Calculated properties

Crystal	Symmetry	Case	Method	Remark	E_surf [J m-2]
MgGeN2	R3m	(11-20) surface, 6.4 Å film	r²SCAN+D3(BJ)	doubtful: it includes the strain energy of another functional's geometry	1.58